First-principles data

Within r2SCAN-D4/SMD//B3LYP-D4, SiGe etching by aqueous HF2⁻ plus NH4⁺ (cluster SiH(GeH3)2-GeH3, Si-Ge bond broken) (associative route in 1 M pre-associated etchant with 3 extra explicit solvent waters) (remark: this method missed its lab check; ωB97M-V's barriers for Ge and SiGe are far above those from measured etch rates) is found to have an activation free energy at 25 °C (largest rise from the reactants or any earlier minimum) of 98.2 kJ/mol and a log10 k (Eyring, per bond, k in s⁻¹, 25 °C, 1 M preassociated etchant) of -4.4.

Within LC-ωPBE-D3(BJ)/SMD//B3LYP-D4, hydrolytic Ge–O bond scission of GeH3-OH by H3O⁺ in aqueous acid (3 additional explicit water molecules, 1 M etchant, associative mechanism) (remark: this method missed its lab check) is found to have an activation free energy at 25 °C (largest rise from the reactants or any earlier minimum) of 36.2 kJ/mol and a log10(k_Eyring/s⁻¹) per bond at 25 °C with 1 mol/L etchant of 6.5.

In–As bond cleavage in In(OH)2(H2O)-AsH2 (a cluster model of InAs) by OH⁻ in aqueous solution (1 further explicit water, etchant at 1 mol/L, an alternative to the lowest path found, hydrolysis) was studied in ωB97M-V/C-PCM//B3LYP-D4 (remark: this method missed its lab check; the metal has fewer neighbors than in many solids, so may react far more easily than its film; the metal may hold too few waters; with so few waters the barrier may be far off; ωB97M-V's barriers on metals are below measured ones), where its activation free energy at 25 °C (largest rise from the reactants or any earlier minimum) equals 112.1 kJ/mol.

Within PBE0-D3(BJ)/SMD//B3LYP-D4, the aqueous cleavage of the Si-O bond of SiF3-OHf(OH)3 (a cluster model of a silicate of Hf) by F⁻ (3 further explicit waters, etchant at 1 mol/L, associative path) (remark: this method missed its lab check; the metal has fewer neighbors than in many solids, so may react far more easily than its film; the metal may hold too few waters; forms with a further bridge, which can be much lower, were left out) is found to have an activation free energy at 25 °C (largest rise from the reactants or any earlier minimum) of 40.4 kJ/mol and a log10(k_Eyring/s⁻¹) per bond at 25 °C with 1 mol/L etchant of 5.7.

wet-etch cleavage of the Si-C bond of SiF3-C6H5 by HF2⁻ in water (cluster stand-in for an as-deposited or plasma-exposed low-k film) (3 additional explicit water molecules, 1 M etchant, associative mechanism) was studied in ωB97M-V/SMD//B3LYP-D4 (remark: this method missed its lab check), where its activation free energy at 25 °C (largest rise from the reactants or any earlier minimum) equals 85.6 kJ/mol, its log10(k_Eyring/s⁻¹) per bond at 25 °C with 1 mol/L etchant equals -2.2 and its dilute-limit log k at 25 °C (k = second-order Eyring rate constant per bond in M⁻¹ s⁻¹) equals 0.0.

aqueous-phase scission of the silicon–nitrogen bond in SiF3-N(CH3)2 (a molecular model for SiCN) by H3PO4 (3 additional explicit water molecules, 1 M etchant, associative mechanism) was studied in r2SCAN-D4/SMD//B3LYP-D4 (remark: this method missed its lab check; another path, with a much lower barrier, may be taken instead; rough, as its top isn't a saddle; ωB97M-V's Si-N barriers are far below those from measured etch rates), where its activation free energy at 25 °C (largest rise from the reactants or any earlier minimum) equals 65.8 kJ/mol and its log10(k_Eyring/s⁻¹) per bond at 25 °C with 1 mol/L etchant equals 1.3.

the aqueous cleavage of the Si-N bond of Si(NH2)2(OH)-NHSiH3 (a cluster model of silicon nitride) by water (2 further explicit waters, in pure water, associative path) was studied in r2SCAN-D4/SMD//B3LYP-D4 (remark: this method missed its lab check; ωB97M-V's Si-N barriers are far below those from measured etch rates), where its activation free energy at 25 °C (largest rise from the reactants or any earlier minimum) equals 44.2 kJ/mol and its log10 of the reaction rate per bond in 1/s from the Eyring equation for pure water at 25 °C equals 5.1.

OH⁻-mediated Sc–O bond cleavage in the Sc(OH)2(H2O)-OSi(OH)3 cluster model of scandium silicate in aqueous solution (1 M etchant, +3 explicit H2O, hydrolytic cleavage) was studied in LC-ωPBE-D3(BJ)/SMD//B3LYP-D4 (remark: this method missed its lab check; the metal has fewer neighbors than in many solids, so may react far more easily than its film; the metal may hold too few waters; ωB97M-V's barriers on metals are below measured ones; forms with a further bridge, which can be much lower, were left out), where its activation free energy at 25 °C (largest rise from the reactants or any earlier minimum) equals 40.5 kJ/mol and its log10(k_Eyring/s⁻¹) per bond at 25 °C with 1 mol/L etchant equals 5.7.